At the DFT (r2SCAN) level, tetragonal Hf4Os2Ir5Ge6 [I4/mmm, no. 139] shows a calculated band gap of 0.00 eV.